DFT results

When the aqueous half-reaction [Co(H3SiO4)(H2O)5]²⁺ + e⁻ ⇌ [Co(H3SiO4)(H2O)5]⁺ (ligand, in any protonation state: silicate) is calculated with r2SCAN-D4/SMD//B3LYP-D4 with no outer waters and a literature proton hydration energy (remark: the same calculation in ωB97M-V/SMD missed its lab check; the method's mean absolute error on like measurements is 0.26 V), the standard reduction potential vs SHE is 1.39 V.

When the aqueous half-reaction [CrO2F2(OH)]⁻ + H2O + 3 H⁺ + 3 e⁻ ⇌ [CrF2(OH)2(H2O)2]⁻ is calculated with LC-ωPBE-D3(BJ)/SMD//B3LYP-D4 with no outer waters (remark: the same calculation in ωB97M-V/SMD missed its lab check; the method's mean absolute error on like measurements is 0.44 V), the standard reduction potential vs SHE is 1.51 V.

We ran r2SCAN-D4/SMD//B3LYP-D4 with no outer waters on the aqueous half-reaction [Sn(OH)3(H2O)3]⁺ + 2 H⁺ + 2 e⁻ ⇌ [Sn(OH)(H2O)3]⁺ + 2 H2O (remark: the same calculation in ωB97M-V/SMD missed its lab check; the method's mean absolute error on like measurements is 0.26 V) and found that its standard reduction potential vs SHE is 0.28 V.

When the aqueous half-reaction [Fe(C2H7O7P2)(OH)(H2O)4]⁺ + e⁻ ⇌ [Fe(C2H6O7P2)(H2O)4] + H2O (ligand, in any protonation state: 1-hydroxyethane-1,1-diphosphonate) is calculated with r2SCAN-D4/SMD//B3LYP-D4 with no outer waters and a literature proton hydration energy (remark: the same calculation in ωB97M-V/SMD missed its lab check; the method's mean absolute error on like measurements is 0.26 V), the standard reduction potential vs SHE is 0.52 V.

When the aqueous half-reaction [MoO3F(OH)]²⁻ + H2O + e⁻ ⇌ [MoO2F(OH)3]³⁻ is calculated with ωB97M-V/C-PCM//B3LYP-D4 with no outer waters and a literature proton hydration energy (remark: the same calculation in ωB97M-V/SMD missed its lab check), the standard reduction potential vs SHE is -2.10 V.

We ran r2SCAN-D4/SMD//B3LYP-D4 with 12 explicit outer waters on the aqueous half-reaction [WO(OH)2(H2O)3]²⁺ + H⁺ + e⁻ ⇌ [WO(OH)(H2O)4]²⁺ (remark: the method's mean absolute error on like measurements is 0.30 V) and found that its standard reduction potential vs SHE is -0.42 V.

We ran PBE0-D3(BJ)/SMD//B3LYP-D4 with 12 explicit outer waters on the aqueous half-reaction [Ru(HO2)2(H2O)4]²⁺ + e⁻ ⇌ [Ru(HO2)2(H2O)4]⁺ (ligand, in any protonation state: peroxide) (remark: the method's mean absolute error on like measurements is 0.19 V) and found that its standard reduction potential vs SHE is 1.17 V.

When the aqueous half-reaction [Cr(OH)(H2O)5]²⁺ + e⁻ ⇌ [Cr(OH)(H2O)4]⁺ + H2O is calculated with r2SCAN-D4/SMD//B3LYP-D4 with no outer waters and a literature proton hydration energy (remark: the same calculation in ωB97M-V/SMD missed its lab check; the method's mean absolute error on like measurements is 0.26 V), the standard reduction potential vs SHE is -0.68 V.